Calculated properties

formula, symmetry, theory, lowest q = 0 optical phonon frequency ν_opt (minus sign if imaginary) [cm-1]
monoclinic Ca2 O6 Sc3, C2/m, MACE-MPA-0 (machine-learned potential), 93.84
LaYCu2Si2, P-3m1, SevenNet-0 (machine-learned potential), 78.27
rhombohedral Au1 Ga1 Se2, R-3m, rev-vdW-DF2, 42.42
hexagonal Rh7 V1, P-6m2, SevenNet-l3i5 (machine-learned potential), 53.56
hexagonal Au1 In2 Ir1 Mg4, P-6m2, MACE-MPA-0 (machine-learned potential), 29.68
rhombohedral Rh1 Ta1, R-3m, PET-MAD-S 1.6 (machine-learned potential), 78.08
tetragonal Co1 Cu1 Pt2, P4/mmm, PET-OMat-S (machine-learned potential), 78.77
tetragonal Al1 Ni2 Ti1, P4/mmm, BEEF-vdW, 146.7
tetragonal Al1 Pd6 Te1, P4/mmm, DFT (PBEsol), 60.28
cubic Ag1 Ge1 Rh2, Fm-3m, DFT (PBEsol), 152.4
CdHgSTe, P3m1, Stillinger-Weber (force field), 60.08
PdAu5Ag4, Cmmm, DFT (PBEsol), 55.22